- hydrogenated amorphous SiCN with 39 atomic percent hydrogen (simulated as Si36N22C28H54), reaction Si-N + CH3OH → Si-OCH3 + H-N of one molecule with one Si-N bond, mean over 3 typical bonds: PBE0-D3(BJ) on r2SCAN+rVV10 geometries (remark: barely checked against measurements; the glass is a bond-switching model; probably about 0.2 eV too low, to judge by coupled cluster on molecules; at some sites the attacked bond doesn't fully break) transition-state energy (relative to the free gas and the empty glass) 1.90 eV, activation barrier (from the molecule's lowest state beside the bond) 2.44 eV
- zircon-type hafnium silicate, silicon vacancy (VSi), net spin 2 μB at charge 0 and 1 μB at charge -1: HISS (remark: the same atoms are lower as another defect; from an extrapolated curve; such barriers missed their lab check, and real ones can be far lower) classical capture barrier from the configuration-coordinate curves (electron capture at charge 0) 1.97 eV, classical capture barrier from the configuration-coordinate curves (hole capture at charge -1) 0.48 eV
- amorphous InGaZnO4, H atom (neighbours Ga at 1.60 Å (which has 3 O), Zn at 1.85 Å (4 O), Zn at 2.20 Å (2 O); nearest O at 2.67 and 2.68 Å) at an O vacancy holding one H (charge -1; as H on metal; the missing O was bonded to 1 Ga and 2 Zn; nearest metals Zn at 1.9 Å, Ga at 2.0 Å, Zn at 2.1 Å, Ga at 2.6 Å and Zn at 2.9 Å): r2SCAN (remark: such values missed their lab check, which had only other elements; a learned potential made the glass; metals trap two of the electrons, and in HSE06 such forms are almost never as stable as charge +1; includes a lasting rearrangement of the glass) quadrupole coupling C_Q of ²H 0.073 MHz, field-gradient asymmetry η 0.29
- amorphous oxide with a metal composition of In:Ga:Zn = 10:1:1, O atom (neighbours In at 2.02 Å (which has 5 O), In at 2.04 Å (5 O), In at 2.15 Å (4 O); 3.19 Å from the defect) at an O vacancy (charge 0; the missing O was bonded to 2 In and 1 Ga; nearest metals In at 1.7 Å, In at 1.8 Å, Ga at 2.2 Å, In at 3.6 Å and Zn at 3.8 Å), 1 eV broadening, energy scale calibrated to ZnO's measured peak: r2SCAN with half a core hole (remark: not checked against measurements; a learned potential made the glass; it may ionize in a larger cell) peak cross-section of the O K-edge absorption (1st of 4 peaks) 0.98 Mb, peak cross-section of the O K-edge absorption (2nd of 4 peaks) 0.67 Mb, peak cross-section of the O K-edge absorption (3rd of 4 peaks) 0.83 Mb, peak cross-section of the O K-edge absorption (4th of 4 peaks) 0.48 Mb
- CH3OH adsorbed on Si-terminated PtSi(011) (axes b < a < c): rev-vdW-DF2 (remark: this method missed its lab check on binding energies) harmonic free energy of adsorption at 10 Pa (200 °C) 0.41 eV, harmonic free energy of adsorption at 10 Pa (300 °C) 0.64 eV, harmonic free energy of adsorption at 10 Pa (400 °C) 0.88 eV
- dimerized Si0.5Ge0.5(100)-(2×1) with all dimer atoms singly capped by hydrogen, etch step (*Ge)(*GeH)(*Si)Si(OH) + H2O(g) → (*GeH)(*Si)Si(OH)2 + *GeH (H2O breaking the Si-Ge back bond), at the Si that starts bonded to O at 1.66, Si at 2.36, Ge at 2.40 and Ge at 2.47 Å, whose 2.40 Å bond breaks, 1.22 nm² cell: RPBE//r2SCAN+rVV10 (remark: r2SCAN+rVV10 missed its lab check on barriers; one random arrangement of the alloy) activation barrier (from the adsorbed state) 1.61 eV, transition-state energy (relative to the separated reactants) 1.46 eV, reverse barrier 1.10 eV
- fluorinated monoclinic ZrO2(-111), with 18.0 F per nm², reaction Zr(py)2* + 4 F* → Zr vacancy + ZrF4(py)2(g) (py = pyridine) at a top Zr atom (originally bonded to already come out onto the surface, 6.4 Å from its site, and has 6 F), in a rebuilt form of the surface, 1.33 nm² cell: RPBE//r2SCAN+rVV10 (remark: not checked against measurements; crowded by its periodic images; includes a rearrangement of the surface; the surface has many rebuilt forms, and lower ones may exist; the surface is metastable, as it has a lower form) desorption energy of the etch product 0.48 eV
- Nb at the Σ5 (001) twist grain boundary in bcc Mo, substituting on the most compressed Mo site, one solute atom per 0.99 nm²: r2SCAN (remark: this method missed its lab check) segregation energy from a substitutional site in bulk Mo (negative if bound) 0.27 eV
- α-cristobalite SiO2(101) with 4.9 single silanols per nm², reaction O-MoCl4* + HCOOH → O-MoCl3(O2CH)* + HCl (co-reactant's ligand exchange; following O-H* + MoCl5 → O-MoCl4* + HCl; the grafted Mo is bonded to one O of the surface), 1.63 nm² cell: HSE06-D3(BJ)//r2SCAN+rVV10 with a ωB97M-V cluster correction (remark: not checked against measurements) adsorption energy before reaction (negative if bound) -0.88 eV, reaction energy (from the separated reactants to the adsorbed products, before desorption) -0.13 eV
- extra Ru atom in fluorosilicate glass (SiOF) with 7% F, mean over cells' lowest sites: HSE06 on r2SCAN geometries (remark: not checked against measurements; the glass is a bond-switching model) transition level above valence band (+2/+1) 2.20 eV, transition level above valence band (+1/0) 4.75 eV, transition level above valence band (0/-1) 5.66 eV
- amorphous In-Ga-Zn oxide (In:Ga:Zn = 4:1:1), In atom (bonded to 5 O; 3.67 Å from the defect) at an O vacancy holding two H (charge +2; as one H on metal and a hydroxyl; the missing O was bonded to 4 In; nearest metals In at 2.1 Å, In at 2.2 Å, In at 2.3 Å, In at 2.7 Å and In at 3.6 Å): LAK on r2SCAN geometries (remark: such values missed their lab check, which had only other elements; a learned potential made the glass; includes a lasting rearrangement of the glass) quadrupole coupling C_Q of ¹¹⁵In -185 MHz
- C2* decomposition to 2 C* over iridium (211): rev-vdW-DF2 C-C distance in the transition state (breaking bond) 2.25 Å, magnitude of the transition state's imaginary frequency (rigid slab) 312 cm-1, net Bader charge on the adsorbate in the transition state -0.77 e, zero-point correction to the forward barrier -0.04 eV
- tetragonal (P42/nmc) HfO2 with uncompensated O vacancies on 1.56% of the O sites, clamped to the polar phase's (111) plane at 0% biaxial strain, in its own lowest orientation, Hf32O63 cell: HSE06 on r2SCAN+rVV10 geometries (remark: not checked against measurements) calculated band gap (counting any defect levels) 2.6 eV
- clean (0001) facet of Ru, H2 adsorbed on a full inhibitor layer of acetylacetone (enol) (bound by Hacac → C5H7O2* + ½ H2; 2.5 per nm²), 1.57 nm² cell: optB88-vdW//r2SCAN+rVV10 (remark: r2SCAN+rVV10 missed its lab check on layers' densities and losses; the adsorbed molecule has a nearly broken bond) molecular adsorption energy (negative if bound) -0.23 eV
- gaseous Ga(NMe3)⁺, singlet, cation of: (trimethylamine)gallium: ωB97X-D3(BJ) zero-point energy 3.345 eV
- ZnO (P63mc) with Ge on 1.39% of the Zn sites (5.9×10²⁰ cm⁻³), periodic array of neutral dopants, at the undoped r2SCAN lattice, no spin-orbit coupling: LAK on r2SCAN geometries (remark: not checked against measurements) dopant scattering potential for electrons (rms matrix element times cell volume, between states 0.40 Å⁻¹ apart and 0.54 eV from the band edge) 180 eV Å³
- O vacancy with 2 added F atoms near the amorphous SiO2/amorphous InGaZnO4 interface, 3.3 Å into the amorphous InGaZnO4 from interface 1: r2SCAN (remark: one site in one model; includes a wider rearrangement of the stack; a lower structure may be missing; not checked against measurements) passivation reaction energy (negative if exothermic) exchanging atoms with F2 molecules (Fermi level at mid-gap of amorphous InGaZnO4) -5.52 eV, passivation reaction energy (negative if exothermic) from 2 HF, releasing H2 (Fermi level at mid-gap of amorphous InGaZnO4) 0.11 eV
- CHCHCHCH* → CHCHCH* + CH* on N/Ti-terminated TiN(100): RPBE//rev-vdW-DF2 (remark: not checked against measurements) reaction energy (each species adsorbed separately) 1.69 eV
- clean (110) facet of W, reaction Mo(NtBu)2(NMe2)2 → Mo(NtBu)(NMe2)2* + NtBu* (Mo(NtBu)2(NMe2)2 = bis(tert-butylimido)bis(dimethylamido)molybdenum) at a full inhibitor layer of acetylacetone (enol) (bound by Hacac → C5H7O2* + ½ H2; 2.7 per nm²), less one molecule per cell,, 1.48 nm² cell: optB88-vdW//r2SCAN+rVV10 (remark: not checked against measurements; the inhibitors move aside, over an unknown barrier) transition-state energy (relative to the separated reactants) 1.17 eV, activation barrier (from the adsorbed state) 1.51 eV, shift of the transition-state energy by the inhibitor (inhibited less uninhibited surface, each at its best site) 5.66 eV, reaction energy (from the separated reactants to the adsorbed products) 0.33 eV
- bare Cu(111), reaction imidazole → C3H3N2* + H* (by C-H scission), 0.88 nm² cell: r2SCAN+rVV10 (remark: not checked against measurements) reaction energy (from the separated reactants to the adsorbed products) -1.01 eV
- bare Si(100) in the p(2×2) buckled-dimer reconstruction, C atom (in C2H6N; bonded to 3 H and N; one of 2 alike) of the adsorbed product of the step HfCp(NMe2)3 → Hf(C5H5)(NMe2)2* + NMe2*, coverage 0.85 per nm²: r2SCAN+rVV10 (remark: the product may have lower forms) shortest bond length C-H 1.09 Å, longest bond length C-H 1.10 Å, bond length C-N 1.46 Å, height above the adsorbate-free surface's top heavy atom 2.5 Å
- ditungsten carbide (W2C) (space group P-31m), titanium diffusion via vacancies, on W's site, paired with a vacancy of W: r2SCAN (remark: not checked against measurements; activation energies built on it missed their lab check) migration barrier (along [001]) 3.06 eV, upper bound on the migration barrier (in all three dimensions) 3.17 eV, top of the highest hop in which the guest moves (above the lowest guest-vacancy pair) 2.10 eV
- amorphous HfO2 with 6.7 OH/nm², inhibitor layer of (dimethylamino)trimethylsilane (bound by SiMe3(NMe2) + H* → SiC3H9* + C2H7N), 1.19 nm² cell, 0.8 molecules per nm²: r2SCAN+rVV10 (remark: one patch of a glass that a learned potential made; sensitive to the site) highest occupied level of the slab (relative to vacuum) -5.69 eV, lowest unoccupied level of the slab (relative to vacuum) -1.41 eV
- wurtzite AlN (space group P63mc), Al on N's site, charge +3, spin 1/2, about C1 symmetry: DD-PBE0 on HSE06 geometries (remark: this charge is never the stable one) net spin on all the Al atoms 0.71 electrons, net spin on all the N atoms 0.28 electrons
- beta-silicon nitride (space group P6_3/m), hydrogen interstitial defect adjacent to substitutional phosphorus on the silicon site (H(i)–P(Si)), net spin 1 μB at charge +1 and 0 μB at charge 0: DD-r2SCAN (remark: it has rearranged away from the named sites; one charge is never the lowest (negative U)) transition level above valence band (+1/0) 1.89 eV, transition level below conduction band (+1/0) 5.06 eV
- Mo3Ir (space group Pm-3n): LAK (remark: not checked against measurements; the lattice has imaginary phonons at 295 K in one or more functionals) Fermi surface area summed over both spins 30.3 Å⁻², mean Fermi velocity 3.69 ×10⁵ m/s, density of states at the Fermi level 0.927 states/(eV atom)
- CoCl2 surface with (10-14) orientation, reaction Co(hfac)2* → Co vacancy + Co(hfac)2(g) at a top Co atom (originally bonded to 5 Cl), 1.49 nm² cell: rev-vdW-DF2//r2SCAN+rVV10 (remark: not checked against measurements; another spin state is close in energy; crowded by its periodic images) desorption energy of the etch product 0.85 eV
- niobium trialuminide (NbAl3) (space group I4/mmm), O trapped at a vacancy of Al, the lowest of the inequivalent Al sites, O next to 4 Al and 1 Nb: RPBE on rescaled r2SCAN geometries (remark: not checked against measurements; includes the vacancy's move to another kind of site) binding energy of interstitial O to the vacancy (positive if they attract, without zero-point energy) 0.56 eV, binding energy of interstitial O to the vacancy (positive if they attract, with zero-point energy from r2SCAN) 0.55 eV
- homolytic cleavage of the Mn–H bond in gaseous MnH: r2SCAN-D4//ωB97X-D3(BJ) (remark: not checked against measurements; a ground state's spin is unsure) bond dissociation energy at 0 K 2.03 eV
- bare C54-TiSi2(001) versus methylated amorphous SiO2 (a model of SiOCH), with 2.8 Si-CH3 and 1.4 OH per nm², initial uptake of tricarbonyl(trimethylenemethane)ruthenium after the inhibitor bis(dimethylamino)dimethylsilane (100 Pa; a full layer wherever it stays), precursor at 10 Pa: transition-state theory on r2SCAN+rVV10 (no better than guessing on published processes) (remark: this method missed its lab check on sticking probabilities; first steps on ideal surfaces, not a film's selectivity; one patch of a glass that a learned potential made; the slab has a lower form; the slab may have a lower form; this approach missed its lab check on selectivity; uptake on SiOCH may be too high; uptake on TiSi2(001) may be too high) log10 of the uptake rate on TiSi2(001) over that on SiOCH (250 °C) 18.5, log10 of the uptake rate on TiSi2(001) over that on SiOCH (350 °C) 16.2
- gaseous CH3CHFCH3, name: 2-fluoropropane: binary-encounter-Bethe (BEB) theory on Hartree-Fock orbitals with an ωB97M-V threshold (remark: not checked against measurements; its ionization threshold is unsure) total electron-impact ionization cross section at 100 eV 8.46 Å², total electron-impact ionization cross section at 200 eV 7.06 Å², total electron-impact ionization cross section at 500 eV 4.30 Å², total electron-impact ionization cross section at 1000 eV 2.64 Å²
- polar orthorhombic (Pca21) ZrO2 with Ga on 3.12% of the cation sites and Nb on 3.12% of the cation sites, stress-free, one quasi-random Zr30GaNbO64 cell, lowest unconstrained path found for polarization reversal in 32 formula units: HSE06 on r2SCAN+rVV10 geometries (remark: not checked against measurements) switching barrier 20.1 meV per formula unit